DFT results

- Pd₄NiCuSn₂ [Pmmm, orthorhombic], zinc substitutional on nickel, 1 in 4: MS1 (remark: doubtful: it includes the strain energy of another functional's geometry) ΔE_sub 0.19 eV
- Hf4C2AsTe [P-6m2], Ti substituting for Hf (site 1 of 2), 1 in 16: PET-OMat-S (machine-learned potential) ΔE_sub 0.30 eV